DFT results

[TASK on r²SCAN geometries] AlSb (F-43m) with Te replacing 3.12% of the Sb atoms (5.4×10²⁰ cm⁻³), periodic doping, neutral charge state, lattice vectors held at pristine r2SCAN+rVV10 values, SOC off (remark: not checked against measurements; the sampled k-points may miss some valleys): εF − εc = 0.195 eV
[r²SCAN] H_O-doped cubic SrTiO3 (Pm-3m) at 2.08% O-site occupancy (1.0×10^21 cm^-3), neutral dopants in a periodic supercell, undoped r2SCAN lattice parameters, without SOC (remark: not checked against measurements): EF − E_CBM of the pure host at equal electron concentration with a homogeneous compensating background charge = 0.153 eV
[TASK on r²SCAN geometries] GaAlAs2:Si (P-4m2, 12.5% of Ga sites, [Si] = 1.4×10²¹ cm⁻³), ordered alloy, neutral dopants in a periodic supercell, undoped r2SCAN lattice parameters, without SOC (remark: not checked against measurements; the sampled k-points may miss some valleys): εF − εc = 0.558 eV
[r²SCAN] F-43m phase of ZnSe with Al-for-Zn substitution at 6.25% of the Zn positions (doping level 1.4×10²¹ cm⁻³), neutral dopants in a periodic supercell, undoped r2SCAN lattice parameters, without SOC (remark: not checked against measurements; the sampled k-points may miss some valleys): εF − εc = 1.323 eV
[LAK on r²SCAN geometries] wurtzite CdS (P63mc) with Br on 2.78% of the S sites (5.5×10²⁰ cm⁻³), periodic array of neutral dopants, at the undoped r2SCAN+rVV10 lattice, no spin-orbit coupling (remark: not checked against measurements): εF − εc for rigid undoped-host bands at matched electron concentration = 0.887 eV, rigid-band density of states at the Fermi level of the undoped host at the same electron concentration = 1.3e+21 per eV per cm³
[r²SCAN] GaAs (F-43m) with Hf replacing 3.12% of the Ga atoms (6.9×10²⁰ cm⁻³), neutral dopants in a periodic supercell, undoped r2SCAN lattice parameters, without SOC (remark: not checked against measurements; the band is ill-defined, so it's taken as rigid; the sampled k-points may miss some valleys; dopant states pin the Fermi level, so the carrier count is an estimate): εF − εc = 0.370 eV
[HSE06 on r²SCAN geometries] BP (F-43m) with Te replacing 1.56% of the P atoms (6.7×10²⁰ cm⁻³), neutral dopants in a periodic supercell, undoped r2SCAN lattice parameters, without SOC (remark: not checked against measurements): εF − εc = 0.200 eV
[TASK on r²SCAN geometries] InN in the P63mc structure containing 8.9×10²⁰ tin impurities per cubic centimeter on 2.78% of the indium lattice positions, neutral dopants in a periodic supercell, undoped r2SCAN lattice parameters, without SOC (remark: not checked against measurements): εF − εc = 1.540 eV
[TASK on r²SCAN geometries] cubic SrTiO3 (Pm-3m) with F on 1.23% of the O sites (6.2×10²⁰ cm⁻³), periodic array of neutral dopants, at the undoped r2SCAN lattice, no spin-orbit coupling (remark: not checked against measurements; forms that distort the whole host were lower): EF − E_CBM of the pure host at equal electron concentration with a homogeneous compensating background charge = 0.103 eV
[TASK on r²SCAN geometries] F-43m phase of AlAs with S-for-As substitution at 6.25% of the As positions (doping level 1.4×10²¹ cm⁻³), neutral dopants in a periodic supercell, undoped r2SCAN lattice parameters, without SOC (remark: not checked against measurements): εF − εc for rigid undoped-host bands at matched electron concentration = 0.521 eV, rigid-band density of states at the Fermi level of the undoped host at the same electron concentration = 4.7e+21 per eV per cm³
[r²SCAN] substitutionally F-doped Zn2SnO4 (P4122) (6.25% of O sites, 3.1×10²¹ cm⁻³), periodic dopant array (neutral), site among 3 Zn and 1 Sn, lattice not relaxed for doping (undoped r2SCAN), site symmetry 1, without SOC (remark: not checked against measurements; another form is close in energy, and other methods may prefer it): εF − εc for rigid undoped-host bands at matched electron concentration = 1.912 eV, rigid-band density of states at the Fermi level of the undoped host at the same electron concentration = 3.6e+21 per eV per cm³
[TASK on r²SCAN geometries] Zn2SnO4 (P4122) with a 3.12% Al fraction on the Zn sublattice (7.7×10²⁰ cm⁻³), neutral dopant in a periodic supercell, site coordinated by 6 O, undoped r2SCAN lattice parameters, without SOC (remark: not checked against measurements): EF − E_CBM of the pure host at equal electron concentration with a homogeneous compensating background charge = 0.893 eV
[r²SCAN] InGaZnO4 (space group R3m) with 4% Hf substitution on the In sublattice (4.9×10²⁰ cm⁻³), layered crystal, Ga and Zn never sharing a layer, neutral dopant supercell, cell not relaxed after doping (undoped r2SCAN lattice), 3m site, no spin-orbit (remark: not checked against measurements; another form is close in energy, and other methods may prefer it): EF − E_CBM of the pure host at equal electron concentration with a homogeneous compensating background charge = 0.789 eV
[LAK on r²SCAN geometries] InGaZnO4 (R3m) with Sb on 11.1% of the Zn sites (1.4×10²¹ cm⁻³), crystal with Ga and Zn in separate layers, periodic array of neutral dopants, at the undoped r2SCAN lattice, site symmetry m, no spin-orbit coupling (remark: not checked against measurements; another form is close in energy, and other methods may prefer it): EF − E_CBM of the pure host at equal electron concentration with a homogeneous compensating background charge = 1.312 eV
[LAK on r²SCAN geometries] Ce_Ga-substituted α-Ga2O3 (R-3c) at an Ce fraction of 1.56% on the Ga site, 6.5×10²⁰ cm⁻³, neutral dopants in a periodic supercell, undoped r2SCAN lattice parameters, without SOC (remark: not checked against measurements; dopant states pin the Fermi level, so the carrier count is an estimate): εF − εc = 0.252 eV
[TASK on r²SCAN geometries] MgZnO2:Ga (space group Pmc2₁) with Ga substituting 12.5% of Mg, [Ga_Mg] = 2.6×10²¹ cm⁻³, ordered alloy, neutral dopants in a periodic supercell, undoped r2SCAN lattice parameters, without SOC (remark: not checked against measurements): εF − εc for rigid undoped-host bands at matched electron concentration = 1.484 eV, rigid-band density of states at the Fermi level of the undoped host at the same electron concentration = 3.4e+21 per eV per cm³